Simulation summary

Al(N(CH3)2)3Cl(ad) → Al(N(CH3)2)3(ad) + Cl(ad) on RuAl(100) (Al-terminated) was studied in r2SCAN+rVV10//rev-vdW-DF2 (remark: this method puts whole depositions too far uphill), where its reaction energy with each species adsorbed separately equals 0.23 eV.
Within r2SCAN on HSE06 geometries, Cr on Si's site in alpha-quartz SiO2 [P3221] (charge -1, spin 3/2, about C2 symmetry, nucleus: O with 2 Si at 1.61 to 1.62 Å, 3.76 Å from the atom with the most spin, mean of 2 alike) is found to have an oxygen-17 quadrupole coupling constant (QCC) of -5.13 MHz and a Voronoi spin population of the atom of 0.001 electrons.
Within r2SCAN+rVV10//rev-vdW-DF2, corundum vanadium(III) oxide [R-3c] (remark: open d shells are described poorly without a U; a lower electronic state may exist; only collinear orders in a small cell were searched) is found to have a net magnetisation per formula unit of 0.00 μ_B and a highest magnetic moment on any atom of 1.59 μ_B. In experiments on V2O3 (R-3c), the ordered moment is 1.2 μB (for V).
gaseous SnCl4(py) (name: tetrachloro(pyridine)tin) was studied in ωB97M-V//ωB97X-D3(BJ), where its chlorine 3p content of the orbital vacated by vertical electron removal equals 95 % and its r.m.s. radius of the orbital that loses an electron on vertical ionisation equals 2.2 Å.
Within optB88-vdW//rev-vdW-DF2, the reaction AlH(hfac)* → Al(hfac)* + H* on Rh(111) (hfac: hexafluoroacetylacetonate) (remark: the same calculation in rev-vdW-DF2 missed its lab check) is found to have a forward activation barrier from the adsorbed reactant of 0.11 eV.
H_i in a-Ga-Zn-O (Ga:Zn = 1:5) (150-atom supercell, sample 6, EF at the CBM, referenced to ½H2) was studied in HISS (remark: a learned potential made the glass; not checked against measurements; corrected for the glass's own relaxation), where its E_f at the most stable site (q = +1) equals -0.74 eV.
Within PBEsol + Landauer transport, the (42-61) twin boundary in WC-type MoP (remark: the same calculation in r2SCAN missed its lab check on pure metals' clean boundaries) is found to have a specific resistance of 2.66 fΩ m², a mean reflection coefficient for electrons of 62.5 % and a ballistic Landauer conductance per unit area of 0.2347 ×10¹⁵ S/m².
the gas-phase reaction V(O)H3 → V(O)H2 + H was studied in ωB97M(2)//PBE0-D3(BJ) (remark: not checked against measurements), where its ΔH_diss(298 K) of the bond equals 227.0 kJ mol⁻¹.
Within ωB97X-D3(BJ), the gas-phase oxidative addition Ru(CH2CHCHCH2)(CO)2 + Si2H6 → Ru(CH2CHCHCH2)(SiH3)2(CO)2 (remark: the bond is only partly broken in the product) is found to have a cleaved Si-Si bond distance in the product of 2.81 Å, a MBO of the cleaved Si–Si bond in the product of 0.28, a Ru-Si distance (shorter new bond in the product) of 2.42 Å, a Ru-Si Mayer bond order (shorter new bond in the product) of 0.70, a Ru-Si distance (longer new bond in the product) of 2.43 Å and a Ru-Si Mayer bond order (longer new bond in the product) of 0.69.
Within r2SCAN+rVV10, the ligand transfer F* + Hhfac → hfac* + HF, which hands hfac to a top Al atom (originally bonded to 5 F) on amorphous AlF3 model (in-plane supercell area: 1.39 nm2) (remark: one site of one small amorphous model; the product has a lower form) is found to have a product-state length of the new O-Al bond of 1.74 Å.
Within transition-state theory on optB88-vdW//r2SCAN+rVV10, the reaction Hf(NMe2)4 → C8H23HfN4* + H* (by C-H scission; Hf(NMe2)4 = tetrakis(dimethylamido)hafnium) at a full inhibitor layer of methanesulfonic acid (bound by MeSO3H → CH3SO3* + ½ H2; 5.4 per nm²), less one molecule per cell, on bare Cu(111) slab (supercell area 1.48 nm², p_gas = 10 Pa) (remark: not checked against measurements; an unconfirmed saddle; the inhibitors move aside, over an unknown barrier; the reference layer relaxed to a lower form; with estimated vibrations) is found to have an activation energy for reaction out of the adsorbed state from the Arrhenius equation at 250 °C of 0.47 eV, a lg(k/s⁻¹) for the reaction starting from the adsorbed state, 250 °C of 8.5, a log10(k_rev/s⁻¹) at 250 °C of 3.9 and a log10 of the reactive sticking probability at 250 °C of -0.2.
Si3Ge (space group P-4m2) in which In replaces 1.04% of the Si atoms (3.8×10²⁰ cm⁻³) (ordered alloy, periodic array of neutral dopants, site beside 2 Si and 2 Ge, at the undoped r2SCAN lattice, site symmetry mm2, no spin-orbit coupling) was studied in TASK on r2SCAN geometries (remark: the same calculation in HSE06 missed its lab check; another form is close in energy, and other methods may prefer it), where its optical effective mass of holes m*_opt equals 0.323 m0 and its unscreened plasma frequency equals 1.27 eV.
Within r2SCAN, Al-terminated θ-CuAl2(001) with 16.0 O atoms per nm², deposited at random and annealed (mean over 2 configurations, 144 Å² surface unit cell) (remark: not checked against measurements) is found to have a fraction of reflected electrons with conserved in-plane wavevector of 0.50 and a fraction of electrons reflected into a different band of 0.39.
Within PBE0-D3(BJ)//ωB97X-D3(BJ), the gas-phase dissociative ionization e⁻ + HfCp2(OMe)2 → HfCp2(OMe)⁺ + OCH3 + 2 e⁻ (remark: not checked against measurements) is found to have a minimum energy thermochemically required for the reaction at 0 K of 9.50 eV.
the elementary step HCOOH* → CHOH* + O* on Cl-covered Mo(110) with 8.9 preadsorbed Cl atoms per nm² (periodic surface cell of 1.12 square nanometres) was studied in rev-vdW-DF2 (remark: this method missed its lab check on clean surfaces' barriers; the layer rearranges into a higher form than its reference, and a lower one may exist), where its forward activation barrier from the adsorbed reactant equals 0.50 eV and its ETS − E(separately adsorbed products) equals 0.98 eV.
the reaction cyclo[C(C(C)(CH2))CCHC(CH2)CHCH]* → cyclo[C(C(C)(CH2))CCC(CH2)CHCH]* + H* on Ru(10-15) was studied in rev-vdW-DF2, where its C-H bond length in the transition state (breaking bond) equals 1.61 Å, its magnitude of the TS imaginary frequency with the slab atoms held fixed equals 848 cm⁻¹, its net Bader charge of the adsorbate at the transition state equals -1.63 e and its ZPE difference between transition state and initial state equals -0.14 eV.
Within optB88-vdW//rev-vdW-DF2, titanium monosilicide(011) surface [Pnma] (outer planes as cut: Si2/Ti2/Ti2/Si2 at depths of 0.0/0.8/1.5/2.3 Å, axes: 6.5 × 3.6 × 5.0 Å) (remark: not checked against measurements) is found to have a surface energy γ of 2.19 J/m2.
Within r2SCAN, an In atom (with a share of the trapped electrons; neighbours O at 2.32, 2.33, 2.38, 2.43 and 2.61 Å; nearest metal In at 3.11 Å; 3.54 Å from the defect) at interstitial H (charge -1; as a hydroxyl; nearest metals Ga at 2.5 Å, In at 2.6 Å, Ga at 2.7 Å, In at 2.7 Å and In at 3.5 Å) in amorphous In-Ga mixed oxide with a molar In-to-Ga ratio of 1:2 (remark: a learned potential made the glass; metals trap two of the electrons, and in HSE06 such forms are almost never as stable as charge +1; includes a lasting rearrangement of the glass) is found to have an excess s-electron population in the atomic sphere over that of the same atom in the absence of the defect of 0.23.
An O atom (bonded to 3 In and 1 Zn; 3.41 Å from the defect) at an O vacancy holding two H (charge 0; as two H on metals; the missing O was bonded to 4 In; nearest metals In at 2.1 Å, In at 2.2 Å, In at 2.6 Å, In at 2.6 Å and In at 3.3 Å) in amorphous oxide with a metal composition of In:Ga:Zn = 4:2:3 was studied in r2SCAN (remark: such values missed their lab check; a learned potential made the glass; the sign means little, as η is near 1), where its C_Q(¹⁷O) equals 2.25 MHz and its quadrupole asymmetry parameter η equals 0.93.
Within DD-PBE0 on HSE06 geometries, P on Si's site next to P on Si's site in β-Si3N4 [P63/m] (charge -1, spin 1/2, about C1 symmetry, nucleus: Si with 4 N at 1.72 to 1.74 Å, 2.59 Å from the atom with the most spin) (remark: this charge is never the stable one) is found to have a Voronoi spin population of the atom of 0.042 electrons.
Within r2SCAN, a Zn atom (bonded to 4 O; 3.61 Å from the defect) at an O vacancy (charge 0; the missing O was bonded to 1 Ga and 3 Zn; nearest metals Zn at 1.5 Å, Zn at 1.6 Å, Zn at 1.9 Å, Ga at 2.6 Å and Zn at 3.1 Å) in amorphous oxide with a metal composition of In:Ga:Zn = 1:3:6 (remark: not checked against measurements; a learned potential made the glass; includes a lasting rearrangement of the glass; with the core hole its sign may differ) is found to have an initial-state chemical shift of the Zn 1s binding energy from its mean in the defect-free film of 0.53 eV and a Zn 1s binding energy shift without final-state effects, relative to the same atom in the absence of the defect of -0.06 eV.
Gd-doped polar orthorhombic ZrO2 (Pca2₁) with Gd on 18.8% of cation sites and charge-compensating vacancies on 4.69% of O sites (zero stress, single Zr26Gd6O61 SQS, single domain, axis 1 ∥ long axis, axis 3 ∥ P (fluorite reference)) was studied in HSE06 (remark: not checked against measurements; the polar phase is strongly distorted; a more distorted form of the stress-free polar phase is lower; linear only in small strains), where its C44 equals 66 GPa, its C55 equals 53 GPa and its C66 equals 72 GPa.
Within r2SCAN+rVV10, an isolated slab with 3 metal-atom layers built from bulk P21/c Hf0.5Zr0.5O2 in the (011) orientation (plane-by-plane Hf/Zr ordering, uncovered surfaces) (remark: not checked against measurements) is found to have a layer-resolved ECoN, cation layer 1 from the higher-E_vac surface of 5.0, a layer-resolved ECoN, cation layer 2 from the higher-E_vac surface of 5.8 and a layer-resolved ECoN, cation layer 3 from the higher-E_vac surface of 4.5.
Within HSE06 on r2SCAN geometries, an O atom (bonded to 1 In and 2 Zn at 1.89 to 2.03 Å) in low-density amorphous InGaZnO4 (4.75 g/cm³) (defect-free, melt-quenched sample 8) (remark: such values missed their lab check; a learned potential made the glass) is found to have a C_Q(¹⁷O) of 5.15 MHz.